Calculated properties

Formula, Symmetry, Case, Theory, Result
BeCN2, Cmc21, -, r2SCAN, crystallographic density Dx 2.69 g/cm³; energy above the lowest-energy combination of other phases -86 meV/atom; cohesive energy 5.83 eV/atom
CsIr2S4, Pm, -, r2SCAN+rVV10, crystallographic density Dx 6.23 g/cm³; energy above the lowest-energy combination of other phases 55 meV/atom; cohesive energy 4.72 eV/atom; N(EF) 0.57 per eV per atom
Zn2Ga2S5, P1, -, r2SCAN, crystallographic density Dx 3.81 g/cm³
Hf9Ge5, I4/mcm, no spin, r2SCAN, crystallographic density Dx 12.20 g/cm³; cohesive energy 6.17 eV/atom; N(EF) 0.676 per eV per atom